First-principles data

DFT-PBEsol gives Ag3TiF7 (space group R3m) (remark: without LO-TO splitting) a maximum zone-center phonon frequency (no LO-TO splitting) of 538 cm-1.
GAM predicts that ordered In0.25Ga0.75P0.25Sb0.75 (space group P3m1) (+2% [0001] uniaxial strain) (remark: without LO-TO splitting) has a maximum zone-center phonon frequency (no LO-TO splitting) of 303 cm-1.
PET-OMAD-S (machine-learned potential) gives MgCrO4 (space group Cmcm) (remark: without LO-TO splitting) a maximum zone-center phonon frequency (no LO-TO splitting) of 993 cm-1.
DFT-PBEsol predicts that TaPd2 (space group Cmcm) ((001) plane strained biaxially by +1.6%) (remark: without LO-TO splitting) has a maximum zone-center phonon frequency (no LO-TO splitting) of 204 cm-1.
PET-OMAD-S (machine-learned potential) predicts that Sr2PtGe (space group Amm2) (remark: without LO-TO splitting) has a maximum zone-center phonon frequency (no LO-TO splitting) of 217 cm-1.
DFT-PBEsol predicts that Ba2FeWO6 (space group Fm-3m) (remark: without LO-TO splitting) has a maximum zone-center phonon frequency (no LO-TO splitting) of 747 cm-1.
EAM (force field) gives Ti3Au (space group P4/mmm) (remark: doubtful: it relaxed to a cell whose proportions differ from the given one's by over 8%; without LO-TO splitting) a maximum zone-center phonon frequency (no LO-TO splitting) of 257 cm-1.
DFT-PBEsol gives ordered Ga0.5Al0.5P (space group P-4m2) ((001) plane strained biaxially by -0.5%) (remark: without LO-TO splitting) a maximum zone-center phonon frequency (no LO-TO splitting) of 436 cm-1.
DFT-HSE06 predicts that InAl3P2Sb2 (space group Cm) (+1.5% shear strain between [010] and [001]) (remark: without LO-TO splitting) has a maximum zone-center phonon frequency (no LO-TO splitting) of 395 cm-1.
DFT-r2SCAN predicts that HgInGaTe4 (space group I-4) (remark: without LO-TO splitting) has a maximum zone-center phonon frequency (no LO-TO splitting) of 209 cm-1.
rVV10 gives Sb3AlSe2S2Te2 (space group Cm) (remark: without LO-TO splitting) a maximum zone-center phonon frequency (no LO-TO splitting) of 310 cm-1.
GFN1-xTB (tight binding) gives In3AlNP3 (space group Cm) (shear strain of +5.4% between the [001] and [010] directions) (remark: without LO-TO splitting) a maximum zone-center phonon frequency (no LO-TO splitting) of 393 cm-1.
DFT-PBEsol gives Nb2FePtSn2 (space group I-42d) (remark: without LO-TO splitting) a maximum zone-center phonon frequency (no LO-TO splitting) of 275 cm-1.
DFT-HSE06 gives Gd2AsN (space group P4/mmm) (remark: without LO-TO splitting) a maximum zone-center phonon frequency (no LO-TO splitting) of 240 cm-1.
DFT-r2SCAN gives Be2Zn3Se4Te (space group R3m) (remark: without LO-TO splitting) a maximum zone-center phonon frequency (no LO-TO splitting) of 536 cm-1.
rVV10 predicts that TiSSe (space group Pmn2_1) (remark: without LO-TO splitting) has a maximum zone-center phonon frequency (no LO-TO splitting) of 344 cm-1.